Simulation summary

Sr-Pd-Au compound SrPd2Au (space group R-3m)
functional: DFT-r2SCAN
total DOS at the Fermi energy calculated with SOC: 0.30 per eV per atom